Calculated properties

Q: What does rev-vdW-DF2//r2SCAN+rVV10 give for the reaction O-H* + LaCp3 → O-La(C5H5)2* + CpH (LaCp3 = tris(cyclopentadienyl)lanthanum) at a full inhibitor layer of aniline (bound by aniline + OH* → C6H6N* + H2O; 4.2 per nm²), less one molecule per cell, on amorphous HfO2 with 6.7 OH per nm² (1.19 nm² cell) (remark: not checked against measurements; a surface atom is drawn up, over an unknown barrier; one patch of a glass that a learned potential made)?
A: The energy of the adsorbed products relative to the separated reactants is 0.60 eV and the overall energy change of reaction from isolated reactants to isolated products is 0.28 eV.